[RPBE] WSi2 (I4/mmm), tungsten-site vacancy (remark: the same calculation in r2SCAN missed its lab check on diffusion in compounds; may not be converged with the cell's size): effective formation energy at 300 °C and exact stoichiometry = 1.72 eV